DFT results

[transition-state theory on rev-vdW-DF2//r2SCAN+rVV10] clean (110) surface of tungsten, reaction ZrCp(NMe2)3 → C11H22N3Zr* + H* (by C-H scission; ZrCp(NMe2)3 = (cyclopentadienyl)tris(dimethylamido)zirconium) at a full inhibitor layer of (dimethylamino)trimethylsilane (bound by SiMe3(NMe2) → SiC5H14N* + ½ H2; 2.0 per nm²), lateral cell area 1.48 nm², under 10 Pa of gas (remark: not checked against measurements; a product has no bond to the surface, and might desorb; assumes that the H is carried off; with estimated vibrations): log10 of the net rate per site in s⁻¹, ignoring competing reactions (150 °C) = -17.1, log10 of the net rate per site in s⁻¹, ignoring competing reactions (250 °C) = -15.3, log10 of the net rate per site in s⁻¹, ignoring competing reactions (350 °C) = -13.9
[optB88-vdW//r2SCAN+rVV10] amorphous Al₂O₃ film surface with an areal OH density of 7.2/nm², (cyclopentadienyl)indium adsorbed on a full inhibitor layer of (dimethylamino)trimethylsilane (bound by SiMe3(NMe2) + H* → SiC3H9* + C2H7N; 2.7 per nm²), less one molecule per cell,, cell footprint 1.11 nm² (remark: not checked against measurements; one patch of a glass that a learned potential made; the slab has a lower form): molecular adsorption energy (negative if bound) = -1.04 eV
[optB88-vdW//r2SCAN+rVV10] clean TiSi₂(001) with the C54 structure, reaction [C2H5O]* + MoCl5 → Cl* + [C2H5O]MoCl4* at a full inhibitor layer of ethanol (bound by EtOH → C2H5O* + H*; 5.1 per nm²), less one molecule per cell,, cell footprint 1.57 nm² (remark: not checked against measurements; the slab has a lower form): reaction energy (from the separated reactants to the adsorbed products) = -1.68 eV, reaction energy (from the separated reactants to the separated products) = 0.13 eV
[rev-vdW-DF2//r2SCAN+rVV10] amorphous SiO₂ with 4.1 Si-CH₃ groups/nm², reaction Hf(NEtMe)4 → Hf(NEtMe)3* + NEtMe* (opening one of the surface's Si-O bonds; Hf(NEtMe)4 = tetrakis(ethylmethylamido)hafnium), cell footprint 1.45 nm² (remark: r2SCAN+rVV10 missed its lab check on barriers; a lower path may exist; may include the release of crowding strain; one patch of a glass that a learned potential made; the saddle covers only part of the step; the slab may have a lower form): activation barrier (from the adsorbed state) = 1.69 eV, transition-state energy (relative to the separated reactants) = 0.91 eV
[optB88-vdW//r2SCAN+rVV10] pristine (100) surface of TiN, reaction MoO2Cl2 → MoO2Cl2* (between the inhibitors) at a full inhibitor layer of 2,2,6,6-tetramethyl-3,5-heptanedione (enol) (bound by Hthd → C11H19O2* + ½ H2; 1.7 per nm²), cell footprint 1.78 nm² (remark: not checked against measurements; its electronic state is in doubt; the adsorbed precursor is ionized, so this holds only at about one per cell; the top may be a constrained point on the way into the layer): activation barrier (from the adsorbed state) = 0.20 eV
[transition-state theory on optB88-vdW//r2SCAN+rVV10] clean (110) surface of molybdenum, reaction MoO2Cl2 → MoO2Cl* + Cl* at a full inhibitor layer of trichloro(propyl)silane (bound by Si(nPr)Cl3 → SiC3H7* + 3 Cl*; 2.0 per nm²), lateral cell area 1.54 nm², under 10 Pa of gas (remark: not checked against measurements; from a constrained structure, not a true saddle; the inhibitors move aside, over an unknown barrier; the top may be a constrained point on the way into the layer; with estimated vibrations): log10 of the rate constant of the reaction from the adsorbed state in s⁻¹ (400 °C) = 11.3
[transition-state theory on rev-vdW-DF2//r2SCAN+rVV10] amorphous HfO2 with 6.7 OH per nm², reaction [C6H6N]* + LaCp3 → C5H5* + [C6H6N]La(C5H5)2 (LaCp3 = tris(cyclopentadienyl)lanthanum) at a full inhibitor layer of aniline (bound by aniline + OH* → C6H6N* + H2O; 4.2 per nm²), 1.19 nm² cell, gas at 10 Pa (remark: not checked against measurements; from a constrained structure, not a true saddle; one patch of a glass that a learned potential made; the constraint may raise the top; with estimated vibrations): log10 of the net rate per site in s⁻¹, ignoring competing reactions (150 °C) = -20.6, log10 of the net rate per site in s⁻¹, ignoring competing reactions (250 °C) = -17.1, log10 of the net rate per site in s⁻¹, ignoring competing reactions (350 °C) = -14.7
[optB88-vdW//r2SCAN+rVV10] clean (100) surface of copper, reaction [C4H9S]* + MoCl5 → Cl* + [C4H9S]MoCl4 at a full inhibitor layer of butanethiol (bound by BuSH → C4H9S* + ½ H2; 5.9 per nm²), cell footprint 1.01 nm² (remark: not checked against measurements; includes a rearrangement of the surface; other bonds change too): reaction energy (from the separated reactants to the adsorbed products) = -0.45 eV
[r2SCAN+rVV10] model native oxide of Mo: a-MoO₃, 4.1 OH nm⁻², reaction C6H6N* + H2 → aniline + H* at a full inhibitor layer of aniline (bound by aniline + OH* → C6H6N* + H2O; 2.7 per nm²), cell footprint 1.46 nm² (remark: a structure isn't fully relaxed; one patch of a glass that a learned potential made): length of the new H-Mo bond in the product = 1.70 Å
[r2SCAN+rVV10] amorphous RuO₂ film on Ru(0001) bearing 3.8 OH/nm² (model of the native oxide on Ru), bis(ethylcyclopentadienyl)ruthenium adsorbed on a full inhibitor layer of aniline (bound by aniline + OH* → C6H6N* + H2O; 3.8 per nm²), less one molecule per cell,, cell footprint 1.57 nm² (remark: not checked against measurements; one patch of a glass that a learned potential made): molecular adsorption energy (negative if bound) = -1.28 eV
[transition-state theory on optB88-vdW//r2SCAN+rVV10] wz-CoO(0001) with 5.7 bridging OH nm⁻², as a model of the native oxide on cobalt, reaction MoCl5 → MoCl4* + Cl* at a full inhibitor layer of butylphosphonic acid (bound by BuPO3H2 → PC4H10O3* + H*; 2.8 per nm²), less one molecule per cell,, lateral cell area 1.40 nm², under 10 Pa of gas (remark: not checked against measurements; a surface atom is drawn up, over an unknown barrier; from a constrained structure, not a true saddle; in the adsorbed product the ligand only bridges to the surface; its electronic state is in doubt; the product can fall back, so it assumes a further step that takes 1 s; this method nearly closes the oxide's gap; with estimated vibrations): log10 of the net rate per site in s⁻¹, ignoring competing reactions (250 °C) = 4.1, log10 of the net rate per site in s⁻¹, ignoring competing reactions (400 °C) = 3.6, log10 of the net rate per site in s⁻¹, ignoring competing reactions (550 °C) = 1.5
[transition-state theory on optB88-vdW//r2SCAN+rVV10] hydroxylated monoclinic ZrO2(-111), with 4.5 bridging OH per nm², carrying the product of Ru(dmbd)(CO)3 → Ru(dmbd)(CO)2* + CO, reaction Ru(dmbd)(CO)2* + H2 → RuH(CO)2(dmbd·H)*, 1.33 nm² cell, gas at 10 Pa (remark: not checked against measurements; an unconfirmed saddle; the product can fall back, so it assumes a further step that takes 1 s; with estimated vibrations): log10 of the net rate per site in s⁻¹, ignoring competing reactions (150 °C) = -16.1, log10 of the net rate per site in s⁻¹, ignoring competing reactions (250 °C) = -15.0, log10 of the net rate per site in s⁻¹, ignoring competing reactions (350 °C) = -14.2, log10 of the net rate per site in s⁻¹, ignoring competing reactions (450 °C) = -13.7